At the HSE06 level, AgBO2 (silver metaborate) [Cc, No. 9] shows a calculated minimum vertical gap between the valence and conduction bands of 2.92 eV, a calculated energy gap including spin-orbit interaction of 2.78 eV, a mass per unit volume of 3.97 g/cc and an E_hull (compound itself excluded from the hull) of 37 meV/atom.